SG4 predicts that ZrTiZnGa [I-4m2, No. 119] has a DOS within ~0.4 eV of E_F of 0.786 states/eV per atom.

r2SCAN gives a vanadium atom occupying a silicon lattice site in CaF2-type NiSi2 (6.25% V) a DOS within ~0.4 eV of E_F of 0.373 states/eV per atom.

PBEsol predicts that a chlorine atom occupying a selenium lattice site (Cl_Se) (site 1 of 2) in Sc5SbSe4 [C2/m, No. 12] (1 in 12) has a DOS within ~0.4 eV of E_F of 0.576 states/eV per atom.

MS-B86bl predicts that Re substituting for Sc in rock-salt ScSe [Fm-3m] (25% Re) has a DOS within ~0.4 eV of E_F of 0.550 states/eV per atom.

PBEsol predicts that a palladium atom occupying a nickel lattice site (Pd_Ni) in Pt2Ni2GeSi [P4mm, No. 99] (1 in 8) has a DOS within ~0.4 eV of E_F of 0.215 states/eV per atom.

r2SCAN gives a neutral Ag-on-Au antisite in HfAuAg [P4/nmm] (24-atom cell) a DOS within ~0.4 eV of E_F of 0.381 states/eV per atom.

r2SCAN predicts that a neutral calcium antisite on the lanthanum site (Ca_La) (site 1 of 2) in CaLa5S8 [I-4, No. 82] (28-atom cell) has a DOS within ~0.4 eV of E_F of 0.481 states/eV per atom.

optB88-vdW gives Nb substituting for Sb (site 3 of 3) in hexagonal Sb2Te [P-3m1] (1 in 24) a DOS within ~0.4 eV of E_F of 0.341 states/eV per atom.

r2SCAN gives a molybdenum atom occupying a cobalt lattice site (Mo_Co) in χ-WCo3 (1 in 18) a DOS within ~0.4 eV of E_F of 0.668 states/eV per atom, a DOS spin polarization near E_F of -11.63 %, a net spin magnetisation per cell of 10.19 Bohr magnetons and a maximum local spin moment of 1.025 Bohr magnetons.

optB88-vdW predicts that HfTaS2Se2 [P3m1, No. 156] has a DOS within ~0.4 eV of E_F of 0.357 states/eV per atom.

LAK gives NiAlSn [F-43m, No. 216] a DOS within ~0.4 eV of E_F of 0.315 states/eV per atom.

SCAN predicts that Fe3Ni [Pm-3n, No. 223] has a DOS within ~0.4 eV of E_F of 0.619 states/eV per atom, a DOS spin polarization near E_F of -57.56 % and a maximum local spin moment of 2.817 Bohr magnetons.

HSE06 gives a bismuth atom occupying a tin lattice site (Bi_Sn) in Ba2Ir2SnSi [P4mm, No. 99] (1 in 4) a DOS within ~0.4 eV of E_F of 0.484 states/eV per atom.

PBEsol gives Mg2Si [P4/nmm, No. 129] (remark: doubtful) a DOS within ~0.4 eV of E_F of 0.273 states/eV per atom.

LDA gives Ag2Al [P4/nmm, No. 129] (remark: doubtful) a DOS within ~0.4 eV of E_F of 0.364 states/eV per atom.

r2SCAN gives MnFeNi2 [P4/mmm] a DOS within ~0.4 eV of E_F of 0.648 states/eV per atom and a maximum local spin moment of 3.400 Bohr magnetons.